Task: estimate the r2SCAN result for Pd2Ni6Ge7Si [#6] (+1% (001) biaxial strain).
Answer: lattice constant a 5.492 Å, lattice constant b 3.483 Å, lattice constant c 11.68 Å, density 8.184 g/cm³, mean distance to the nearest neighbour 2.356 Å and shortest distance from Ni to its first shell of neighbours 2.236 Å

Q: What does rev-vdW-DF2 give for MnNiTe2 [#160]?
A: The lattice constant a is 3.933 Å, the lattice constant c is 20.71 Å, the density is 6.625 g/cm³ and the mean distance to the nearest neighbour is 2.559 Å.

When ZnS (P63mc) is measured, a = 3.82, c = 6.238 Å (wurtzite) and the density is 4.09 g/cm³ (wurtzite 2H, X-ray density).
Q: What does PBE give for wurtzite ZnS [P63mc]?
A: The lattice constant a is 3.843 Å, the lattice constant c is 6.302 Å, the density is 4.016 g/cm³ and the mean distance to the nearest neighbour is 2.355 Å.

Task: estimate the PBEsol result for In4Ga2P3As3 [#8].
Answer: lattice constant a 18.05 Å, lattice constant b 4.114 Å, lattice constant c 8.264 Å, density 5.096 g/cm³, mean distance to the nearest neighbour 2.490 Å and β of the conventional cell 103.2 °

Task: estimate the PBE result for Li2TaNbO6 [R3].
Answer: lattice constant a 5.184 Å, lattice constant c 13.95 Å, density 5.888 g/cm³, mean distance to the nearest neighbour 1.936 Å, shortest distance from O to its first shell of neighbours 1.900 Å and longest distance from O to its first shell of neighbours 2.302 Å

In experiments on MnSb (P63/mmc), a = 4.12, c = 5.784 Å (NiAs type) and the density is 6.9 g/cm³ (hexagonal, 298 K).
Q: What does PBE give for NiAs-type MnSb [P63/mmc]?
A: The lattice constant a is 4.093 Å, the lattice constant c is 5.600 Å, the density is 7.223 g/cm³, the mean distance to the nearest neighbour is 2.747 Å, the shortest distance from Mn to its first shell of neighbours is 2.747 Å and the longest distance from Mn to its first shell of neighbours is 2.800 Å.

Q: What does PBE+U give for Pb2Ni2OF6 [Fd-3m]?
A: The lattice constant a is 10.89 Å.

Task: estimate the PBEsol result for InGaAlN3 [#156].
Answer: lattice constant a 3.266 Å, lattice constant c 16.08 Å, density 5.668 g/cm³ and mean distance to the nearest neighbour 1.947 Å